Simulation summary

crystal & case & functional & remark & dissociation energy (T = 0 K) [eV] \\
\hline
the gas-phase dissociation PhEt⁺ → Ph + C2H5⁺ & parent molecule: ethylbenzene & ωB97M-V//ωB97X-D3(BJ) & not checked against measurements & 3.77 \\
Re(OH)2⁺ + OH dissociation channel of isolated Re(OH)3⁺ & - & ωB97M-V//ωB97X-D3(BJ) & not checked against measurements; includes a large, rough spin-orbit shift; a ground state's spin is unsure & 4.04 \\